Calculated properties

[r²SCAN+D3(BJ)+SOC] ZnCaGe2 (R-3m, #166): calculated band-gap energy = 0.0 eV
[HSE06+D3(BJ)] Bi3SbSe2Te4 (Pm, #6): calculated band-gap energy = 0.3 eV
[HLE16] Pb2BaO3 (Imma, #74), constrained to the BaSn2O3 lattice: calculated band-gap energy = 2.4 eV
[HSE06] MgZn2S2Se (I-4m2), +2.25% shear strain between [110] and [001]: calculated band-gap energy = 3.1 eV